Computed values

Compound & Space group & Case & Method & Remark & Result \\
\hline
bond scission step H$_{2}$O* → OH* + H* on the Al/Ni-terminated (110) facet of NiAl at an initial coverage of 10.7 O* per nm² & - & 0.94 nm² cell & harmonic transition-state theory on rev-vdW-DF2 & this method missed its lab check on clean surfaces' barriers; the surface itself rearranges; an adsorbed state may be short-lived; the barrier may be too high, as the path starts above the reactants' lowest state & common logarithm of the rate constant of the back reaction in s⁻¹ per site, at 300 °C and unit coverages 1.3 \\
cyclo[C(C(CH$_{3}$)$_{2}$)CHCHC(CH$_{2}$)CHCH]_ad + O_ad → cyclo[C(C(CH$_{2}$)(CH$_{3}$))CHCHC(CH$_{2}$)CHCH]_ad + OH_ad on the (0001) surface of Ru & - & - & optB88-vdW//rev-vdW-DF2 & the same calculation in rev-vdW-DF2 missed its lab check; the barrier may be too low, as DFT didn't follow the whole path & activation barrier with respect to the separately adsorbed reactants 1.30 eV \\
amorphous In-Ga-Zn oxide (In:Ga:Zn = 2:1:1) & - & O atom (bonded to 3 In; to 4 In without the defect; 2.38 Å from the defect) at an O vacancy holding two H (charge +2; as one H on metal and a hydroxyl; the missing O was bonded to 3 In; nearest metals In at 1.9 Å, In at 2.1 Å, In at 2.3 Å, In at 3.1 Å and Ga at 3.3 Å) & LAK on r²SCAN geometries & such values missed their lab check; a learned potential made the glass & NQCC C_Q for ¹⁷O 4.82 MHz \\
polar o-phase (Pca21) HfO$_{2}$ (110) film with 5 layers of metal ions and vacuum on both sides & - & polar axis c, bare & r²SCAN+rVV10 & not checked against measurements & average bond length d$_{avg}$ in cation layer 1 counted from the side where the vacuum level is higher 2.032 Å; average bond length d$_{avg}$ in cation layer 2 counted from the side where the vacuum level is higher 2.133 Å; average bond length d$_{avg}$ in cation layer 3 counted from the side where the vacuum level is higher 2.126 Å; average bond length d$_{avg}$ in cation layer 4 counted from the side where the vacuum level is higher 2.127 Å; average bond length d$_{avg}$ in cation layer 5 counted from the side where the vacuum level is higher 2.061 Å \\
amorphous indium gallium zinc oxide with an atomic ratio of In:Ga:Zn = 4:2:3 & - & O atom (bonded to 2 In and 2 Ga; 3.72 Å from the defect) at interstitial H (charge +1; as a hydroxyl; nearest metals Zn at 2.3 Å, Zn at 2.4 Å, Zn at 2.4 Å, In at 2.5 Å and Ga at 3.0 Å) & LAK on r²SCAN geometries & such values missed their lab check; a learned potential made the glass & NQCC C_Q for ¹⁷O 3.26 MHz \\
F/Mo(110) with 28.6 F atoms nm⁻² adsorbed on the originally clean surface & - & 0.84 nm² cell & r²SCAN+rVV10 & a rebuilt layer, which a real surface needn't reach & back bonds broken per computational cell 18 \\
Mg/Hf co-substituted wurtzite AlN with cation-site fractions of 12.5% Mg and 12.5% Hf & - & stress-free, one quasi-random Al36Mg6Hf6N48 cell & HSE06 & - & clamped static relative permittivity perpendicular to the c axis 8.54; static dielectric constant along c at fixed strain 12.10 \\
surface reaction WCl$_{5}$(ads) + Al(ads) → WCl$_{4}$(ads) + AlCl(ads) on W(110) & - & - & r²SCAN+rVV10//rev-vdW-DF2 & the same calculation in rev-vdW-DF2 missed its lab check; only an estimate, as no saddle converged & activation barrier with respect to the separately adsorbed reactants 0.18 eV \\
α-cristobalite SiO$_{2}$(101) surface with 4.9 single silanol groups per nm² & - & band of the Si-O stretch of OH bonded to Si (mixed with the bend of OH bonded to Si; motion of the slab's own bonds; 4 modes per cell) at the reacting site before the step O-H* + Hf(NEtMe)4 → O-Hf(NEtMe)3* + HNEtMe, 1.6 nm² cell & PBEsol & not checked against measurements; rough, from few k-points & integrated IR absorption intensity per cell, summed over both in-plane polarisations 610 km/mol \\
NH$_{3}$ on an a-Si$_{3}$N$_{4}$ slab with 4.3 F and 4.3 NH groups per nm² & - & coverage 0.86 per nm², intact & CCSD(T)-corrected RPA+rSE//r²SCAN+rVV10 & not checked against measurements; one small patch, and a learned potential made the glass; the surface is metastable, as it has a lower form & adsorbate binding energy E$_{b}$ (more negative = stronger binding) -0.75 eV \\
Heusler LiAg$_{2}$In & - & - & r²SCAN + Boltzmann transport with electron-phonon scattering & this method missed its lab check & electron-phonon resistivity ρ$_{e}$-ph at T = 295 K 7.35 uOhm cm; electron mean free path at 295 K, ρλ/ρ$_{ph}$ 12.9 nm \\
amorphous indium gallium zinc oxide with an atomic ratio of In:Ga:Zn = 1:1:2 & - & O atom (bonded to 1 In, 1 Ga and 2 Zn at 1.89 to 2.49 Å), defect-free, quenched sample 2 & r²SCAN with semicore states & such values missed their lab check; a learned potential made the glass & NQCC C_Q for ¹⁷O 4.16 MHz \\
amorphous indium gallium zinc oxide with an atomic ratio of In:Ga:Zn = 10:1:1 & - & In atom (neighbours O at 2.07, 2.08 and 2.09 Å; nearest metal In at 3.20 Å; 1.69 Å from the defect) with the most spin in its sphere at an O vacancy (charge +1; the missing O was bonded to 3 In; nearest metals In at 1.7 Å, In at 2.1 Å, In at 2.7 Å, In at 3.0 Å and In at 3.5 Å) & HSE06 on r²SCAN geometries & not checked against measurements; a learned potential made the glass; the structure isn't a minimum in HSE06; this method's Ga and In couplings were 30 to 70% too small in two measured radicals; the isotropic part lacks core polarization; this form is never the stable one in HSE06 & a$_{iso}$(¹¹⁵In) 3048 MHz; principal hyperfine parameter A$_{ii}$ of ¹¹⁵In (smallest in magnitude) 2946 MHz; ¹¹⁵In HFCC (intermediate-magnitude principal component) 2951 MHz; largest-magnitude principal value of the ¹¹⁵In hyperfine tensor 3247 MHz \\
amorphous indium gallium zinc oxide with an atomic ratio of In:Ga:Zn = 3:1:2 & - & In atom (bonded to 5 O; 2.66 Å from the defect) at interstitial H (charge +1; as a hydroxyl; nearest metals Zn at 2.4 Å, In at 2.7 Å, In at 2.7 Å, In at 2.7 Å and Ga at 3.4 Å) & LAK on r²SCAN geometries & such values missed their lab check, which had only other elements; a learned potential made the glass & C_Q (e²qQ/h) of ¹¹⁵In -75 MHz \\
gaseous MoF3Cl & - & name: chlorotrifluoromolybdenum & binary-encounter-Bethe (BEB) theory on Hartree-Fock orbitals with an ωB97M-V threshold & not checked against measurements; Hartree-Fock's electronic state may differ from DFT's & σ$_{ion}$ (total, electron impact, 70 eV) 8.96 Å²; σ$_{ion}$ (total, electron impact, 100 eV) 9.33 Å²; σ$_{ion}$ (total, electron impact, 200 eV) 8.22 Å²; σ$_{ion}$ (total, electron impact, 500 eV) 5.26 Å²; σ$_{ion}$ (total, electron impact, 1000 eV) 3.31 Å² \\
OH/Si(111) (1 ML, atop) & - & - & HSE06 ΔSCF on r²SCAN+rVV10 geometries & an idealized termination & E$_{B}$(Si 2p3/2) (interior site ~5 Å deep, E$_{vac}$ = 0, calibrated to one experimental line) 103.79 eV \\
conversion of surface-bound CoCl$_{2}$ and SiH$_{3}$ into surface-bound CoCl and SiH$_{3}$Cl on Co(0001) & - & - & harmonic transition-state theory on rev-vdW-DF2 & this method missed its lab check on barriers; no saddle was found on the path; a reactant or product has no intact minimum & base-10 logarithm of the per-site forward rate constant in s⁻¹ at 200 °C and unit coverages -11.3; base-10 logarithm of the per-site forward rate constant in s⁻¹ at 300 °C and unit coverages -6.5; base-10 logarithm of the per-site forward rate constant in s⁻¹ at 400 °C and unit coverages -3.1 \\
the gas-phase reaction Sr(OEt)2 → Sr(OH)(OEt) + C2H4 & - & - & r²SCAN-D4//PBE0-D3(BJ) & not checked against measurements & ΔH$_{rxn}$ at 298 K 63.8 kJ/mol \\
LuRhGe & Pnma & r2SCAN structure, axes b < a < c & r2SCAN & - & v$_{F}$ (Fermi-surface average) 4.46 ×10⁵ m/s \\
pair of neutral Cr and Hg atoms in vacuum & - & lowest electronic state found, spin-unrestricted & scalar-relativistic r²SCAN & - & net number of unpaired electrons at 1.3 Å 6; net number of unpaired electrons at 1.4 Å 6; net number of unpaired electrons at 1.5 Å 6; net number of unpaired electrons at 1.6 Å 6; net number of unpaired electrons at 1.8 Å 6; net number of unpaired electrons at 2 Å 6 \\
gaseous SnMe3(SiCl3) & - & - & PBE0-D3(BJ) & - & dipole moment μ 3.20 D; energy of the highest occupied molecular orbital -7.61 eV; computed H-L gap 7.10 eV; zero-point vibrational correction 299.8 kJ/mol; S⦵(298 K) 516 J/(mol K); harmonic vibrational frequency of the most intense IR band 565 cm-1 \\
B-ditantalum pentoxide & - & Zn$_\text{Ta}$ defect & HSE06 & - & shortest Zn–O separation, defect charge +3 1.81 Å; magnitude of the Zn displacement from its lattice site for defect charge +3 1.58 Å; shortest Zn–O separation, defect charge +2 1.82 Å; magnitude of the Zn displacement from its lattice site for defect charge +2 1.47 Å; shortest Zn–O separation, defect charge +1 1.83 Å; magnitude of the Zn displacement from its lattice site for defect charge +1 1.22 Å \\
reaction H2* → 2 H* on Al-terminated θ-CuAl2(001) precovered with 15.7 Al per nm² & - & 1.46 nm² cell & RPBE//rev-vdW-DF2 & a stray imaginary mode, so a lower structure may lie near; the surface itself rearranges & intrinsic activation energy of the surface step, from the adsorbed reactant 0.82 eV \\
rutile SnO2 & P42/mnm & V on Sn's site, charge +1 & r2SCAN & - & off-centre shift of vanadium relative to the lattice site 0.00 Å \\
tetragonal P42/nmc ZrO$_{2}$ with La substituting 3.12% of the cation sites and F substituting 1.56% of the anion sites & - & stress-free, one quasi-random Zr31LaO63F cell & PBEsol & the same calculation in r2SCAN+rVV10 missed its lab check & total energy relative to the ferroelectric orthorhombic phase (Pca21) 25.3 meV per formula unit \\
low-density a-InGaZnO$_{4}$ (ρ = 4.75 g/cm³) & - & Zn atom (neighbours O at 1.83 and 2.09 Å; H at 1.63 Å; nearest metal In at 2.76 Å; 1.63 Å from the defect) at an O vacancy holding one H (charge 0; as H on metal; the missing O was bonded to 2 In and 1 Zn; nearest metals Zn at 1.7 Å, In at 2.3 Å, In at 2.4 Å, Ga at 3.2 Å and Ga at 3.7 Å) & r2SCAN & a learned potential made the glass; this form is never the stable one in HSE06 & atomic s spin population ρ$_{s}$ in the PAW sphere 0.000 electrons; n$_{p}$↑ − n$_{p}$↓ within the atomic PAW sphere 0.022 electrons; d-orbital spin population in the atom's PAW sphere 0.011 electrons \\
the aqueous cleavage of the Zr-O bond of ZrF3-OZr(OH)3 (a cluster model of ZrO2) by HCl & - & 3 further explicit waters, etchant at 1 mol/L, its parts already together, a path on which the metal first binds the new group & B3LYP-D4/C-PCM & this method missed its lab check; the metal has fewer neighbors than in many solids, so may react far more easily than its film; the metal may hold too few waters; ωB97M-V's barriers on metals are below measured ones; forms with a further bridge, which can be much lower, were left out & Gibbs free energy rise ΔG (25 °C, between the two barrier-defining points of ωB97M-V) 60.9 kJ/mol \\
Rh(111) with adsorbed cyclo-CH$_{2}$CHCHCHCHCH & - & - & optB88-vdW//rev-vdW-DF2 & the same calculation in rev-vdW-DF2 missed its lab check & formation energy relative to CH$_{4}$(g) and H$_{2}$(g) 4.14 eV \\
titanium trialuminide & I4/mmm & V$_\text{Al}$ defect, D022 structure & r2SCAN & this method missed its lab check on diffusion in compounds & E$_{m}$ in the basal plane 0.93 eV; Q⊥c (formation plus migration), stoichiometric crystal at 300 °C 3.31 eV; basal-plane migration barrier relative to the lowest metastable state on the path 0.66 eV; migration barrier along c 1.34 eV; activation energy for diffusion along c (formation + migration), stoichiometric crystal at 300 °C 3.71 eV \\
stepped (0001) surface of 4H-SiC (bilayer step height), all other surface sites capped by H & - & reaction CH3* + H* → CH4(g) (recombinative desorption) at an atom of a step's edge and the lower terrace's nearest (C-CH3 and Si-H), 2.62 nm² cell & transition-state theory on rev-vdW-DF2//r²SCAN+rVV10 & r2SCAN+rVV10 missed its lab check on barriers; a state with two lone dangling bonds may have a lower, spin-polarized form & log₁₀ of the first-order rate constant for barrier crossing at 1100 °C, in s⁻¹ 4.1; log₁₀ of the first-order rate constant for barrier crossing at 1350 °C, in s⁻¹ 5.9; log₁₀ of the first-order rate constant for barrier crossing at 1600 °C, in s⁻¹ 7.3 \\
Ca/Si co-substituted wurtzite Al$_{0.67}$Sc$_{0.33}$N with cation-site fractions of 8.33% Ca and 8.33% Si & - & stress-free, one quasi-random Al24Sc16Si4Ca4N48 cell, single domain & HSE06 & the same calculation in r2SCAN+rVV10 missed its lab check & piezoelectric strain coefficient d$_{33}$ 23.3 pm/V; piezoelectric strain coefficient d$_{31}$ -8.5 pm/V; piezoelectric strain coefficient d$_{15}$ -2.7 pm/V; effective thin-film piezoelectric constant d33,f, clamped in plane, along c 12.30 pm/V \\
gas-phase dissociative electron attachment e⁻ + SeMe(iPr) → Se(iPr)⁻ + CH3 & - & - & r²SCAN-D4//ωB97X-D3(BJ) & not checked against measurements & E$_{th}$ (thermochemical, 0 K) 0.64 eV \\